an O vacancy with added F near the interface of SiO2 on Si0.5Ge0.5(001) strained to Si, 0.3 Å into the Si0.5Ge0.5 from interface 1; HSE06 (remark: one site in one model; this method missed its lab check); Fermi level position above the Si₀.₅Ge₀.₅ VBM where the stable charge state changes between +1 and -1: 0.43 eV
N on Si's site near the interface of pseudomorphic Si0.5Ge0.5 on Si(001), 3.1 Å into the Si from interface 1; r²SCAN (remark: one site in one model; one charge is only metastable; the same calculation in HSE06 missed its lab check); Fermi level position above the Si₀.₅Ge₀.₅ VBM where the stable charge state changes between +1 and 0: -0.32 eV